Computed values

crystal	space group	system	theory	remark	result
carbon	Fd-3m, cubic	substitutional Sn complexed with substitutional N, q = -1	r²SCAN	such values missed their lab check; one k-point can split like atoms by about 0.3 eV	initial-state C 1s binding-energy shift from the perfect crystal (mean over 3 atoms 2.9 Å from the defect's centre) -0.90 eV; initial-state C 1s binding-energy shift from the perfect crystal (one atom 3.0 Å from the defect's centre, the lower in value of 2 sorts there) -0.75 eV; initial-state C 1s binding-energy shift from the perfect crystal (one atom 3.0 Å from the defect's centre, the higher in value of 2 sorts there) -0.67 eV; initial-state C 1s binding-energy shift from the perfect crystal (one atom 3.3 Å from the defect's centre) -0.62 eV; initial-state C 1s binding-energy shift from the perfect crystal (mean over 2 atoms 4.2 Å from the defect's centre) -0.94 eV
4H-SiC	P63mc	As on Si's site next to B on Si's site, 4H polytype, charge 0, on the Si site with 4 C at 1.88 to 1.89 Å and the Si site with 4 C at 1.89 to 1.90 Å	r²SCAN	such values missed their lab check	initial-state C 1s binding-energy shift from the perfect crystal (one atom 1.1 Å from the defect's centre) 0.73 eV; initial-state C 1s binding-energy shift from the perfect crystal (mean over 2 atoms 2.3 Å from the defect's centre) -0.17 eV; initial-state C 1s binding-energy shift from the perfect crystal (mean over 2 atoms 2.5 Å from the defect's centre) 0.81 eV; initial-state Si 2p binding-energy shift from the perfect crystal (one atom 2.6 Å from the defect's centre) -0.04 eV; initial-state C 1s binding-energy shift from the perfect crystal (one atom 3.1 Å from the defect's centre) -0.23 eV; initial-state C 1s binding-energy shift from the perfect crystal (one atom 3.3 Å from the defect's centre) 0.89 eV